r2SCAN with HSE06 band edges run on strontium magnesium zinc fluoride (SrMgZnF6) in P-31c, #163 (remark: only lower bounds) finished: p-type pinning energy E_pin(p) − E_VBM = 0.03 eV, E_C − E_F at the n-type dopability limit = 1.51 eV